DFT (PBE) gives monoclinic NiCo2Fe (C2/m) (-1.5% axial strain in the [010] direction) a near-Fermi-level density of states (DOS, window half-width ≈ 0.2 eV) of 1.035 states/eV per atom, a mean Fermi velocity ⟨v_F⟩ of 2.734 10⁵ m/s, a spin polarisation of the electronic states near the Fermi level of -69.63 %, a max. atomic spin moment m_s of 2.602 Bohr magnetons, a total energy per atom referenced to zero strain of 1.889 meV/atom and a uniaxial stress (tension positive) of -3.883 GPa. DFT-LDA gives hexagonal VHfS4 (P-6m2) (under biaxial strain of +1.6% in the (0001) plane, other dimensions fixed) a near-Fermi-level density of states (DOS, window half-width ≈ 0.2 eV) of 0.434 states/eV per atom, a spin polarisation of the electronic states near the Fermi level of -51.87 % and a max. atomic spin moment m_s of 0.651 Bohr magnetons. PET-MAD-S 1.6 (machine-learned potential) predicts that tetragonal PbLiN (P42/mmc) has a V/N of 16.9 Å³ per atom. SevenNet-0 (machine-learned potential) predicts that tetragonal VNiCa2O6 (P4/mmm) (remark: without LO-TO splitting) has a maximum zone-center phonon frequency (no LO-TO splitting) of 631 cm⁻¹. DFT (r2SCAN) predicts that hcp Cu (P63/mmc) (at 4.5 GPa) has a unit cell dimension a of 2.512 angstrom, a c of 4.098 angstrom, a density ρ of 9.425 g cm⁻³, an average nearest-neighbour interatomic distance of 2.510 angstrom and a ⟨d⟩ from the Cu site to its 12 NNs of 2.511 angstrom. In the lab, Cu (Fm-3m) at ambient pressure shows a density of 8960 kg/m³ (at STP). SCAN predicts that Pd4Se (P-421c) (remark: doubtful: it includes the strain energy of another functional's geometry) has a ΔH_f of -0.17 eV per atom. DFT (PBE) gives rhombohedral Sn4Ge3Si3 (R3m) a calculated band gap of 0.00 eV. DFT (PBEsol) gives trigonal BeCd3S3Se (P3m1) a ΔH_f of -0.60 eV per atom.